TiNi4 (space group I4/m), (110) surface, 7.9 Å film by DFT (PBEsol) -> average DOS within approximately ±0.2 eV of the Fermi level 1.046 states/eV per atom
Ba2MgSr(110) (space group P4/mmm), film thickness 12.2 Å by r²SCAN+SOC (remark: doubtful) -> average DOS within approximately ±0.2 eV of the Fermi level 1.279 states/eV per atom